formula; space group; functional; remark; formation energy [eV per atom]
Ru6Al5P; Immm, orthorhombic; r²SCAN; -; -0.7
LaRhGe; C2/m, monoclinic; WC; doubtful: it includes the strain energy of another functional's geometry; -0.8
M-fergusonite lutetium niobate; -; PBEsol; -; -3.2
ScSeS; P-1, triclinic; SevenNet-0 (machine-learned potential); -; -1.5